RPBE//rev-vdW-DF2 run on the reaction CH3C(CH)C(CH2)(CH3)O* → CH3C(C)C(CH2)(CH3)O* + H* on Ru(0001) (remark: not checked against measurements) finished: energy of reaction with all species adsorbed separately = -0.55 eV
optB88-vdW//r2SCAN+rVV10 run on amorphous HfO2 with 6.7 OH per 100 Å² of surface, reaction Hf(NMe2)4 → HfC8H24N4(H)* (in which the surface's O-H bond parts, with what it took from the surface in brackets; Hf(NMe2)4 = tetrakis(dimethylamido)hafnium) at a full inhibitor layer of methoxytrimethylsilane (bound by SiMe3(OMe) + H* → SiC3H9* + CH4O; 2.5 per nm²), less one molecule per cell,, 1.19 nm² surface unit cell (remark: not checked against measurements; one patch of a glass that a learned potential made) finished: E(adsorbed products) − E(separated reactants) = -1.66 eV
rev-vdW-DF2 on r2SCAN+rVV10 geometries run on amorphous GeS2, reaction Ge-S + H2O → Ge-OH + H-S of one molecule with one Ge-S bond, at one 2.22 Å bond picked as typical, with the attacked Ge bonded to 4 S, and the leaving S to 2 Ge at an angle of 100° to the bond (remark: the same calculation in r2SCAN+rVV10 missed its lab check on reaction energies; a learned potential made the glass) finished: reaction energy relative to the gas-phase molecule and the pristine glass (negative = exothermic) = 0.54 eV
rev-vdW-DF2//r2SCAN+rVV10 run on clean Cu(111) surface, reaction [C4H9S]* + HfI4 → I* + [C4H9S]HfI3 at a full inhibitor layer of butanethiol (bound by BuSH → C4H9S* + ½ H2; 6.1 per nm²), less one molecule per cell,, 1.48 nm² surface unit cell (remark: not checked against measurements; the separated products may be too high) finished: reaction energy from the separated reactants to the separated products = -0.11 eV
r2SCAN+rVV10//rev-vdW-DF2 run on reaction Si3H8* → SiH3SiH2* + SiH3* on Si-terminated tetragonal MoSi2(112) precovered with 12.1 O per nm², 1.24 nm² surface supercell (remark: not checked against measurements; the surface itself rearranges; the layer has a lower arrangement that the search missed; may include a further rebuilding of the surface) finished: energy of reaction with all species adsorbed separately = -0.09 eV
rev-vdW-DF2 run on elementary step *Si(CH3)2(OC(CF3)(CHC(CF3)(O))) → *Si(CH3)(OC(CF3)(CHC(CF3)(O))) + *CH3 over Ir(111) (remark: not checked against measurements) finished: energy of reaction with all species adsorbed separately = -0.43 eV
rev-vdW-DF2 run on CH3CH(CH3)CH3* formation via Ta(CH3CH(CH2)CH3)Cl4* + H* → TaCl4* + CH3CH(CH3)CH3* on the Al3Ta(110) surface terminated by aluminum (remark: this method puts whole depositions too far uphill; the program warned about an electronic state) finished: energy of reaction with all species adsorbed separately = -1.60 eV
HSE06-D3(BJ)//r2SCAN+rVV10 run on β-phase Si3N4(0001) covered by 6.0 OH and 6.0 NH per nm², reaction O-H* + Hf(OtBu)4 → O-Hf(OtBu)3* + tBuOH (Hf(OtBu)4 = tetrakis(tert-butoxo)hafnium), 1.50 nm² surface unit cell (remark: not checked against measurements; the slab has a lower form) finished: E(adsorbed products) − E(separated reactants) = -1.62 eV, reaction energy from the separated reactants to the separated products = -1.06 eV, by-product desorption energy = 0.56 eV
rev-vdW-DF2 run on dissociation of adsorbed SiClI into adsorbed SiI and adsorbed Cl on the Si-terminated (021) surface of C49-TiSi2 (indexed with a < c < b) (remark: not checked against measurements) finished: energy of reaction with all species adsorbed separately = -0.73 eV
RPBE//rev-vdW-DF2 run on CH2NH2* → CHNH2* + H* on Al/Sc-terminated Al3Sc(111) (remark: not checked against measurements) finished: energy of reaction with all species adsorbed separately = -0.07 eV
optB88-vdW//rev-vdW-DF2 run on MoO(CH2CHCH2)(ads) → MoO(ads) + CH2CHCH2(ads) on O-covered Mo(110), initial O coverage 10.7 atoms nm⁻², 1.12 nm² surface supercell (remark: this method puts whole depositions too far uphill; the layer rearranges into a higher form than its reference, and a lower one may exist; an adsorbed state may be short-lived; the layer has a lower arrangement that the search missed) finished: energy of reaction with all species adsorbed separately = 0.52 eV
optB88-vdW//rev-vdW-DF2 run on the reaction Al(C2H5)2(acac)* → Al(C2H5)2* + acac* on Al/Ni-terminated NiAl(110), acac: acetylacetonate (remark: this method puts whole depositions too far uphill) finished: energy of reaction with all species adsorbed separately = 0.42 eV